First-principles data

formula	space group	functional	remark	alloy formation enthalpy from the P-4m2 parent compounds GaAlAs2 and GaAlP2 [meV per atom]
GaAlAsP	I212121	HSE06+D4	doubtful: it includes the strain energy of another functional's geometry	2.960